According to AFQMC on cohesion (against r2SCAN), dolomite-type C₂CdMgO₆ has a ΔE_coh (AFQMC − DFT) of -0.06 eV/atom.
At the AFQMC on cohesion (against r2SCAN) level, tetragonal Be₂N₂OSi (space group #119) shows a ΔE_coh (AFQMC − DFT) of -0.06 eV/atom.
At the AFQMC on cohesion (against r2SCAN) level, NaAlSiO4 (space group I-4) shows a ΔE_coh (AFQMC − DFT) of 0.01 eV/atom.
According to AFQMC on cohesion (against r2SCAN+rVV10), rhombohedral AgBrCuI (space group #160) has a ΔE_coh (AFQMC − DFT) of -0.12 eV/atom.
According to AFQMC on cohesion (against r2SCAN), orthorhombic AgCsO (space group #63) has a ΔE_coh (AFQMC − DFT) of -0.04 eV/atom.
According to AFQMC on cohesion (against r2SCAN), rhombohedral AgAsO₃ (space group #148) has a ΔE_coh (AFQMC − DFT) of 0.04 eV/atom.
According to AFQMC on cohesion (against r2SCAN), monoclinic AgF₄Na (space group #12) has a ΔE_coh (AFQMC − DFT) of -0.17 eV/atom.
According to AFQMC on cohesion (against r2SCAN+rVV10), vacancy-ordered double perovskite Br₆Cs₂Te has a ΔE_coh (AFQMC − DFT) of -0.07 eV/atom.
At the AFQMC on cohesion (against r2SCAN) level, delafossite CuGaO₂ shows a ΔE_coh (AFQMC − DFT) of -0.01 eV/atom.
At the AFQMC on cohesion (against r2SCAN) level, cristobalite-type BAsO4 (space group I-4) shows a ΔE_coh (AFQMC − DFT) of 0.01 eV/atom.
At the AFQMC on cohesion (against r2SCAN) level, 3C-CSi (space group #216) shows a ΔE_coh (AFQMC − DFT) of 0.03 eV/atom.
According to AFQMC on cohesion (against r2SCAN), half-Heusler AsLiZn has a ΔE_coh (AFQMC − DFT) of 0.00 eV/atom.
At the AFQMC on cohesion (against r2SCAN) level, chalcopyrite BeCN₂ shows a ΔE_coh (AFQMC − DFT) of -0.03 eV/atom.
According to AFQMC on cohesion (against r2SCAN+rVV10), tetragonal Ba₂O₅Sr₃ (space group #139) has a ΔE_coh (AFQMC − DFT) of -0.24 eV/atom.
According to AFQMC on cohesion (against r2SCAN), trigonal Cu₃Se₂Tl (space group #164) has a ΔE_coh (AFQMC − DFT) of -0.06 eV/atom.
At the AFQMC on cohesion (against r2SCAN) level, MgZn2N2 (space group P-3m1) shows a ΔE_coh (AFQMC − DFT) of -0.01 eV/atom.